DFT results

PBE+D3(BJ) predicts that monoclinic Ga<sub>2</sub>SbBr (Cm) has a lattice constant a of 16.09 Å, a lattice constant b of 4.296 Å, a cell parameter along the c axis of 10.28 Å, a D<sub>calc</sub> of 4.982 g/cm3, a nearest-neighbor distance averaged over all atoms of 2.613 Å and a conventional unit-cell parameter β of 106.3 degrees.
PBEsol+U gives orthorhombic manganese silicon nitride (Pna2<sub>1</sub>) (ferromagnetic configuration) a magnetic moment of 1.25 μB/atom.
PET-MAD-S 1.6 (machine-learned potential) gives tetragonal MoHfS<sub>5</sub> (I4mm) a volume of 34.6 Å³/atom.
HSE06 hybrid DFT predicts that GeSiO4 (Cmmm) (on the lattice of ZrSiO4) has a calculated lowest direct band-gap energy E<sub>dir</sub> of 2.335 eV.
DFT (PBE) predicts that monoclinic In<sub>3</sub>Au<sub>7</sub> (C2) has a ΔH<sub>f</sub> of -0.12 eV/atom.
DFT (PBE) gives trigonal Ga<sub>2</sub>Al<sub>2</sub>La (P-3m1) a density of states within about 0.2 eV of the Fermi energy of 0.504 states/eV per atom, an intraband plasma frequency ω<sub>p</sub> (isotropic average) of 4.348 eV, an in-plane Drude plasma frequency of 4.231 eV, a bare c-axis plasma frequency ω<sub>p</sub>,c of 4.572 eV, an orientation-averaged ρλ product of 15.91 10⁻¹⁶ Ω m² and a basal-plane ρλ of 16.31 10⁻¹⁶ Ω m².
PET-MAD-S 1.6 (machine-learned potential) predicts that hexagonal NbCu<sub>2</sub>N<sub>2</sub>Br (P-6m2) (biaxial ε<sub>∥</sub> = +4.5%, (10-10) plane) has a volume of 13.7 Å³/atom.
MS2 gives trigonal GeSiCSn (P3m1) a density of states within about 0.4 eV of the Fermi energy of 0.281 states/eV per atom.
DFT (PBEsol) gives HfTiN2O (Cm) a hole conductivity effective mass (directional harmonic mean) of 0.787 m₀.
PBE+D3(BJ) gives rhombohedral AsSbI<sub>6</sub> (R3) a volume of 38.3 Å³/atom.
HSE06 hybrid DFT gives a 2D sheet of WSSe a calculated E<sub>gap</sub> of 2.23 eV.
DFT-LDA gives a sheet of CdSiS3 (remark: doubtful) an E<sub>vac</sub> − E<sub>F</sub> of 5.05 eV.
r2SCAN+D3(BJ) predicts that GeC (P63/mmc) (started as NiAs type) has a density of states within about 0.2 eV of the Fermi energy of 0.220 states/eV per atom, a Fermi velocity averaged over the Fermi surface of 6.801 10⁵ m/s and an energy relative to the P63/mmc phase of 521.6 meV atom⁻¹.
DFT (PBEsol) gives CoAgZn2 (P4/mmm) (+0.5% biaxial strain in the (001) plane) (remark: doubtful) a density of states within about 0.2 eV of the Fermi energy of 0.492 states/eV per atom.
In experiments on GeO2 (P42/mnm), the band gap is 4.68 eV (rutile). revTPSS predicts that argutite (germania) has a calculated lowest direct band-gap energy E<sub>dir</sub> of 1.340 eV.
DFT (PBE) predicts that trigonal Pb<sub>3</sub>C<sub>2</sub>Ge (P3m1) (biaxial ε<sub>∥</sub> = -0.75%, (0001) plane) has a lattice constant a of 3.956 Å, a cell parameter along the c axis of 10.38 Å, a D<sub>calc</sub> of 8.482 g/cm3, a nearest-neighbor distance averaged over all atoms of 2.398 Å, a smallest first-neighbour distance of carbon of 2.297 Å and a longest C bond length in the first coordination shell of 2.398 Å.